r2SCAN gives zincblende Si0.5Ge0.5 a mean atomic volume of 21.3 Å³ per atom.

PBEsol predicts that Zr3Ni4SiGe3 (Imm2) has a mean atomic volume of 14.6 Å³ per atom.

r²SCAN0 gives BaScAuTe3 (Cmcm) a mean atomic volume of 30.4 Å³ per atom.

HSE06 gives monoclinic ordered Pb2SnTe2.5Se0.5 (C2/m, no. 12) a mean atomic volume of 32.8 Å³ per atom.

PBEsol predicts that monoclinic CrFeNb2Ru2 (C2/m, no. 12) has a mean atomic volume of 14.1 Å³ per atom.

HISS gives tetragonal InMg2Pt2Zn (P-4m2, no. 115) a mean atomic volume of 19.9 Å³ per atom.

PBEsol gives W5Ta2Mo2 (Immm) a mean atomic volume of 16.0 Å³ per atom.

r2SCAN gives orthorhombic Co2Rb2RhS4 (Fmmm, no. 69) a mean atomic volume of 22.7 Å³ per atom.

r2SCAN gives tetragonal AsB2P (I-42d, no. 122) a mean atomic volume of 12.6 Å³ per atom.

r2SCAN predicts that monoclinic Ca2GaPd6 (C2/m, no. 12) has a mean atomic volume of 18.0 Å³ per atom.

LDA predicts that hexagonal ordered Ta0.5Nb0.5Pd3 (P-6m2, no. 187) has a mean atomic volume of 14.7 Å³ per atom.

PBEsol gives monoclinic CoCu3Sn6 (P21/c, no. 14) a mean atomic volume of 19.5 Å³ per atom.